Simulation summary

## HgIn4As4Se (R3m)
r2SCAN meta-GGA results
lowest q = 0 optical phonon frequency ν<sub>opt</sub> (minus sign if imaginary): 20.76 1/cm
average lattice thermal conductivity at room temperature: 2.707 W/(m K)
300 K lattice thermal conductivity (LTC) transverse to the c axis: 3.491 W/(m K)
directionally averaged lattice thermal conductivity at room temperature without isotope scattering: 2.713 W/(m K)

## Cd4SnS4Te (R3m)
r2SCAN meta-GGA results
D(E) averaged from about 0.2 eV below to about 0.2 eV above E<sub>F</sub>: 0.108 states/eV per atom

## Sc<sub>3</sub>Au<sub>2</sub>Zn (P4/mmm)
HSE06 hybrid DFT results
elastic tensor component C<sub>33</sub>: 127.9 GPa
elastic tensor component C<sub>44</sub>: 63.31 GPa
Poisson's ratio (Voigt–Reuss–Hill average): 0.293
longitudinal wave velocity of the polycrystalline aggregate: 4.348 km s⁻¹
shear sound speed (polycrystalline): 2.351 km s⁻¹
θ<sub>D</sub> from the mean sound velocity: 291.3 K

## TaSi (P-6m2)
HSE12s+SOC results
D(E) averaged from about 0.2 eV below to about 0.2 eV above E<sub>F</sub>: 0.292 states/eV per atom
mean carrier speed at the Fermi energy: 8.094 10⁵ m/s